compound; functional; reaction entropy at 298 K and 1 bar [J/(mol K)]; zero-point contribution to the reaction enthalpy [kJ/mol]
gas-phase ligand exchange between NbF₅ and Al(CH₃)₂Cl to form NbClF₄ and Al(CH₃)₂F; ωB97X-D3(BJ); 10.4; -0.2